Simulation summary

## Ni15PdGe4 (No. 123)
r2SCAN results
nearest neighbours (Ni–Ge): 2.47 Å
nearest neighbours (Ni–Ni): 2.49 Å
nearest neighbours (Ni–Pd): 2.51 Å

## ZrAuAl (No. 189)
r2SCAN results
nearest neighbours (Au–Al): 2.61 Å
nearest neighbours (Zr–Au): 2.85 Å

## ScMg4Zr2 (No. 139)
r2SCAN results
nearest neighbours (Mg–Mg): 3.13 Å
nearest neighbours (Zr–Zr): 3.16 Å
nearest neighbours (Sc–Sc): 3.19 Å

## TiGa6 (No. 194)
r2SCAN results
nearest neighbours (Ga–Ga): 2.62 Å
nearest neighbours (Ti–Ga): 2.74 Å

## Pd4CuSb2 (P4/mmm)
r2SCAN results
nearest neighbours (Pd–Cu): 2.70 Å
nearest neighbours (Pd–Sb): 2.70 Å

## VAuGa (No. 129)
r2SCAN results
nearest neighbours (V–V): 2.57 Å
nearest neighbours (V–Ga): 2.65 Å
nearest neighbours (Au–Ga): 2.69 Å

## Ca3YZr2N6 (C2/m)
r2SCAN results
nearest neighbours (Zr–N): 2.26 Å
nearest neighbours (Y–N): 2.38 Å
nearest neighbours (Ca–N): 2.43 Å

## TlPH2Se2 (No. 12)
r2SCAN+rVV10 results
nearest neighbours (P–H): 1.41 Å
nearest neighbours (P–Se): 2.15 Å
nearest neighbours (Tl–H): 2.93 Å

## ZrNiPt (Cmcm)
r2SCAN results
nearest neighbours (Ni–Pt): 2.61 Å
nearest neighbours (Zr–Ni): 2.61 Å

## LiSiB (No. 216)
r2SCAN results
nearest neighbours (Li–B): 2.16 Å
nearest neighbours (Si–B): 2.16 Å

## HfSeS (No. 12)
r2SCAN+rVV10 results
nearest neighbours (Hf–S): 2.55 Å
nearest neighbours (Hf–Se): 2.66 Å

## FeCu2Al4 (No. 166)
r2SCAN results
nearest neighbours (Cu–Al): 2.45 Å
nearest neighbours (Fe–Al): 2.51 Å